DFT results

Formula	Space group	Case	Theory	Electron affinity χ [eV]
wurtzite cuprous chloride(11-20) surface	P63mc, #186	film thickness 7.4 Å	LDA	4.12